With DLPNO-CCSD(T)/CBS//B3LYP-D4 plus ωB97M-V/SMD solvation, we obtain for the aqueous cleavage of the Si-Si bond of SiH3-SiH3 (a cluster model of silicon) by HF (1 further explicit water, etchant at 1 mol/L, direct path with no adduct) (remark: this method missed its lab check; a structure keeps a stray imaginary mode) a ΔG‡ relative to separated reactants (Si-F forming, Si-Si breaking, 2 H transfers, 25 °C) of 160.4 kJ mol⁻¹.
Calculations on the aqueous cleavage of the Ti-O bond of TiF3-OTi(OH)3 (a cluster model of TiO2) by OH⁻ (3 further explicit waters, etchant at 1 mol/L, hydrolysis) with r2SCAN-D4/SMD//B3LYP-D4 (remark: this method missed its lab check; no saddle was found, so a constrained structure stands in for it; includes the metal's uptake of water; the metal may hold too few waters; forms with a further bridge, which can be much lower, were left out) yield a ΔG‡ (Ti–O cleavage, 25 °C, vs. separated reactants) of -58.9 kJ mol⁻¹.
With ωB97M-V/SMD//B3LYP-D4, we obtain for the wet-chemical oxidation of the Ge-Ge bond in a GeH2(GeH3)-GeH3 cluster representing germanium by aqueous HO2⁻ (microsolvated by 4 additional waters, 1 mol/L etchant, concerted oxidation) (remark: this method missed its lab check; probably too high, as this functional overestimates saddles with a long O-O bond) a Gibbs free energy of activation from the separated reactants, 2 × Ge–O formed, Ge–Ge and O–O broken, H transferred, T = 25 °C of 123.4 kJ mol⁻¹.
With LC-ωPBE-D3(BJ)/SMD//B3LYP-D4, we obtain for HO2⁻ oxidation of the germanium–hydrogen bond of Ge(GeH3)2(OH)-H, a cluster representing germanium, in aqueous medium (microsolvated by 3 additional waters, 1 mol/L etchant, concerted oxidation) (remark: this method missed its lab check) a ΔG‡ relative to separated reactants for Ge-O bond formation, H-O bond formation, Ge-H bond breaking, O-O bond breaking and H transfer, 25 °C of 141.2 kJ mol⁻¹.
With ωB97M-V/C-PCM//B3LYP-D4, we obtain for the aqueous cleavage of the Zn-O bond of Zn(OH)(H2O)2-OSn(OH)3 (a cluster model of an oxide of In, Ga, Zn or Sn, such as IGZO or ITO) by OH⁻ (3 further explicit waters, etchant at 1 mol/L, hydrolysis) (remark: this method missed its lab check; includes the metal's uptake of water; the metal may hold too few waters; forms with a further bridge, which can be much lower, were left out) a Gibbs energy of the transition state relative to the separated reactants (Zn-O forms and Zn-O breaks, 25 °C) of -96.0 kJ/mol and a Gibbs free energy change from the separated reactants to the product complex at 25 °C of -117.4 kJ mol⁻¹.
Calculations on acid hydrolysis of the Ge–Si bond in the SiGe cluster model GeH(SiH3)(OH)-SiH3 by aqueous H3O⁺ (microsolvated by 3 additional H2O, c(etchant) = 1 mol/L, direct path without an adduct) with ωB97M-V/SMD//B3LYP-D4 (remark: this method missed its lab check; a structure keeps a stray imaginary mode; probably too high, as the hydronium must stay beside the bond) yield a Gibbs free energy of the transition state (Ge–O formation, Ge–Si cleavage and H transfer) relative to the separated reactants at 25 °C of 184.6 kJ mol⁻¹.
With PBE0-D3(BJ)/SMD//B3LYP-D4, we obtain for the wet-chemical step in which aqueous OH⁻ breaks the Si-Cl bond on post-halogen-etch silicon (modeled as the cluster Si(SiH3)3-Cl) (microsolvated by 2 additional H2O, c(etchant) = 1 mol/L, direct path without an adduct) (remark: this method missed its lab check; no saddle was found, so a constrained structure stands in for it) a Gibbs free energy of the transition state (Si–O formation, Si–Cl cleavage and H transfer) relative to the separated reactants at 25 °C of 38.0 kJ mol⁻¹.
Calculations on the aqueous oxidation of the Si-Ge bond of SiH2-Ge on an edge of a ten-atom cage cut from silicon and capped with H, as on a (100) face, with Si elsewhere (a cluster model of SiGe) by peracetic acid (3 further explicit waters, etchant at 1 mol/L, one-step oxidation) with ωB97M-V/C-PCM//B3LYP-D4 (remark: this method missed its lab check; a structure keeps a stray imaginary mode) yield a Gibbs energy of the transition state relative to the separated reactants (Ge-O forms, Si-O forms, Si-Ge breaks, O-O breaks and H transfer, 25 °C) of 134.2 kJ/mol.
Calculations on neutral Sn–O bond hydrolysis in Sn(OH)–OSnOH (SnO cluster model) in water (pure-water hydrolysis, 3 explicit water molecules added) with ωB97M-V/SMD//B3LYP-D4 (remark: this method missed its lab check; no saddle was found, so a constrained structure stands in for it; includes the metal's uptake of water; the metal may hold too few waters; forms with a further bridge, which can be much lower, were left out) yield a ΔG‡ (Sn–O cleavage, 25 °C, vs. separated reactants) of -52.9 kJ mol⁻¹.
Calculations on the aqueous cleavage of the Al-O bond of [Al(OH)3-OSi(OH)3]⁻ (a cluster model of a silicate of Al) by water (pure-water hydrolysis, 3 explicit water molecules added) with LC-ωPBE-D3(BJ)/SMD//B3LYP-D4 (remark: this method missed its lab check; includes the metal's uptake of water; the metal may hold too few waters; forms with a further bridge, which can be much lower, were left out) yield a ΔG‡ (Al–O cleavage, 25 °C, vs. separated reactants) of 57.7 kJ mol⁻¹.